DFT results

[DD-PBE0] interstitial O in a non-crystalline In-Ga-Zn mixed oxide (In:Ga:Zn = 2:1:2 by moles of metal), at a site where it rests at charge 0 as a peroxide ion, with O bonded to Zn at 1.99 Å, Zn at 1.99 Å, and O bonded to Zn at 1.96 Å, In at 2.24 Å, Fermi level at the conduction band minimum, against ½O2 (remark: a learned potential made the glass; not checked against measurements, and a related check on crystals missed; a single hole may be bound too weakly; one site in one model; a lower form of another sort isn't counted): formation energy (charge -1) = 0.15 eV